Simulation summary

Crystal, Case, Functional, Remark, Result
"β-Si₃N₄(0001) (NH₂: 6.0/nm², NH: 6.0/nm²)", "reaction N-Ti(NMe2)3* + NH3 + NH3 → N-Ti(NH2)(NMe2)2* + HNMe2 + NH3 (co-reactant's ligand exchange; following N-H* + Ti(NMe2)4 → N-Ti(NMe2)3* + HNMe2; the grafted Ti is bonded to one NH of the surface), cell area 1.50 nm²", r2SCAN+rVV10, -, "highest occupied level of the slab (before the step, relative to vacuum) -4.21 eV; lowest unoccupied level of the slab (before the step, relative to vacuum) -1.38 eV; highest occupied level of the slab (after the step, with any gaseous product gone, relative to vacuum) -4.29 eV; lowest unoccupied level of the slab (after the step, with any gaseous product gone, relative to vacuum) -1.20 eV"
(101) α-cristobalite SiO₂ bearing 4.9 NH₂ groups per nm², "etch step (*O)3Si(NH2) + HCl(g) → (*O)2SiCl(NH2) + *OH (HCl breaking the Si-O back bond), cell area 1.63 nm²", r2SCAN+rVV10, "the surface is metastable, as it has a lower form", "highest occupied level of the slab (before the step, relative to vacuum) -5.93 eV; lowest unoccupied level of the slab (before the step, relative to vacuum) -0.49 eV; change in the cell's outward dipole (at the transition state, from the surface before the step) -0.55 e Å"